Simulation summary

Formula & Symmetry & Case & Method & Remark & Result \\
\hline
In$_2$AlGaO$_6$ & Cm, monoclinic & +1.6% biaxial strain in the (001) plane & PET-OMAD-S (machine-learned potential) & - & energy relative to the unstrained cell 2.338 meV/atom; mean in-plane stress, positive in tension 2.009 GPa \\
Rb4Ca3CdCl12 & Im-3m & +1.5% uniaxial strain along [001] & LDA & - & energy relative to the unstrained cell 1.161 meV/atom; uniaxial stress, positive in tension 0.981 GPa \\
rorisite (CaFCl) & - & +3.6% biaxial strain in the (100) plane & PET-MAD-S 1.6 (machine-learned potential) & - & energy relative to the unstrained cell 11.73 meV/atom; mean in-plane stress, positive in tension 2.917 GPa \\
TaW & Cmmm, orthorhombic & -0.75% uniaxial strain along [001] & EAM (force field) & - & energy relative to the unstrained cell 0.855 meV/atom; uniaxial stress, positive in tension -2.171 GPa \\
Cd6S3Se2Te & P31m & +3% uniaxial strain along [1-100] & PET-OMAD-S (machine-learned potential) & - & energy relative to the unstrained cell 3.002 meV/atom; uniaxial stress, positive in tension 1.226 GPa \\
Ga2Al2As3Bi & Pm & +3% biaxial strain in the (001) plane & GFN1-xTB (tight binding) & - & energy relative to the unstrained cell 12.18 meV/atom; mean in-plane stress, positive in tension 2.337 GPa \\
AgIn & P4/mmm, tetragonal & +2% biaxial strain in the (110) plane & SevenNet-l3i5 (machine-learned potential) & doubtful: it relaxed to a cell whose proportions differ from the given one's by over 8% & energy relative to the unstrained cell 1.841 meV/atom; mean in-plane stress, positive in tension 0.696 GPa \\
BaZnF$_4$ (barium zinc fluoride) & Cmc2$_1$, orthorhombic & -0.5% uniaxial strain along [100] & PBEsol & - & energy relative to the unstrained cell 0.090 meV/atom; uniaxial stress, positive in tension -0.392 GPa \\
ZrSiC$_2$ & P6$_3$mc, hexagonal & +1.2% biaxial strain in the (0001) plane & PET-OMAD-S+D3(BJ) (machine-learned potential) & - & energy relative to the unstrained cell 3.519 meV/atom; mean in-plane stress, positive in tension 3.528 GPa \\
Sr$_2$MgGe$_2$O$_7$ melilite & - & -0.5% uniaxial strain along [001] & PBEsol & - & energy relative to the unstrained cell 0.169 meV/atom; uniaxial stress, positive in tension -0.545 GPa \\
SiC (carborundum) & P-6m2, hexagonal & +2% uniaxial strain along [1-100] & LDA & - & energy relative to the unstrained cell 7.673 meV/atom; uniaxial stress, positive in tension 9.602 GPa \\
Si5GeN8 & Cc & -1% biaxial strain in the (001) plane & PBEsol & - & energy relative to the unstrained cell 3.196 meV/atom; mean in-plane stress, positive in tension -4.591 GPa \\
TiNbAlC & P-6m2, hexagonal & +3% uniaxial strain along [0001], other dimensions held & PET-MAD-S 1.6 (machine-learned potential) & - & energy relative to the unstrained cell 9.638 meV/atom; uniaxial stress, positive in tension 7.200 GPa \\
Ni$_2$CuSn & R3m, rhombohedral & -1% biaxial strain in the (0001) plane & SevenNet-0 (machine-learned potential) & - & energy relative to the unstrained cell 1.355 meV/atom; mean in-plane stress, positive in tension -1.659 GPa \\
BN & - & sheet, +2% biaxial strain in its plane & Tersoff (force field) & - & energy relative to the unstrained cell 23.18 meV/atom; mean in-plane stress, positive in tension 6.554 N/m \\
YScInN$_3$ & P3m1, trigonal & +3% shear strain between [11-20] and [1-100] & PET-OMat-S (machine-learned potential) & - & energy relative to the unstrained cell 4.004 meV/atom; shear stress 3.254 GPa \\